DFT results

Ru2N (space group P42/mnm) by GGA-PBEsol -> volume 11.3 Å³ per atom
Mg3ZnCd2S3Se3 (space group Cm, no. 8) by r²SCAN -> volume 24.6 Å³ per atom
Li2TiMoO6 (space group R3, no. 146), +1.5% biaxial strain in the (11-20) plane by PET-OMAD-S+D3(BJ) (machine-learned potential) -> volume 9.9 Å³ per atom
Yb2SO (space group P4/mmm), +1% biaxial strain in the (001) plane by GGA-PBE -> volume 18.4 Å³ per atom
K2CuP (space group Cmcm, no. 63) by PET-OMat-S (machine-learned potential) -> volume 26.7 Å³ per atom
AuCu3Sn4 (space group P2/m, no. 10), -0.8% biaxial strain in the (001) plane by SevenNet-0 (machine-learned potential) -> volume 20.3 Å³ per atom
YInTaNbO8 (space group P2, no. 3) by MACE-MPA-0 (machine-learned potential) -> volume 12.9 Å³ per atom
GaAl2As2P (space group Cm, no. 8) by PET-OMAD-S (machine-learned potential) -> volume 22.0 Å³ per atom